DFT results

r2SCAN meta-GGA run on Fe2Rh5Ga (Pbam) finished: first-neighbor distance r(Rh–Ga) = 2.51 angstrom, first-neighbor distance r(Fe–Rh) = 2.57 angstrom